DFT-HSE06 predicts that orthorhombic C20H18S2 (Cmc21, orthorhombic) has a theoretical smallest direct gap of 4.20 eV and a theoretical SOC-corrected band gap of 4.18 eV.

r2SCAN+rVV10 predicts that rhombohedral PbTlNa2Cl6 (R3, rhombohedral) has a per-atom electron population of the occupied Tl(6s) states of 1.5, an occupied Tl 6s band centre relative to the VBM of -4.36 eV, a per-atom electron population of the occupied Tl(6p) states of 1.1, a per-atom electron population of the occupied Pb(6s) states of 1.9, an occupied Pb 6s band centre relative to the VBM of -6.69 eV and a per-atom electron population of the occupied Pb(6p) states of 1.2.

DFT-r2SCAN predicts that LaAu2GaAl4 (P4/nmm) has an absorptive part ε2 of the interband dielectric function averaged from 800 to 2500 nm of 30.

r2SCAN+U gives CoSO4 (Pnma) a per-atom electron population of the occupied Co(3d) states of 7.2, an occupied Co 3d band centre relative to the VBM of -2.26 eV, a per-atom electron population of the occupied S(3p) states of 1.2, an occupied S 3p band centre relative to the VBM of -6.76 eV, a per-atom electron population of the occupied O(2p) states of 4.9 and an occupied O 2p band centre relative to the VBM of -3.55 eV.

DFT-r2SCAN predicts that monoclinic Pd2Mg3La (C2/m, monoclinic) has a CIE 1976 lightness of 85, an a* of -2, a CIELAB b* of 14 and a metric chroma C*ab of 14.

r2SCAN+U predicts that quadruple perovskite ThMn4Cu3O12 has a principal EFG component Vzz at the Cu site of -9.24 ×10²¹ V/m², a η of the EFG at Cu of 0.29, a Cu quadrupolar coupling constant CQ (absolute value) of 49.1 MHz, a frequency of the uppermost Cu NQR line of 24.9 MHz, a principal EFG component Vzz at the Mn site of -0.88 ×10²¹ V/m² and a η of the EFG at Mn of 0.00.

DFT-HSE06 predicts that monoclinic Ca4AsTe2Br (P2/m, monoclinic) has a theoretical E_gap of 1.63 eV.

DFT-r2SCAN gives tetragonal Pd5Mg4Y (P4/mmm, tetragonal) a principal EFG component Vzz at the Y site of -7.19 ×10²¹ V/m² and a η of the EFG at Y of 0.00.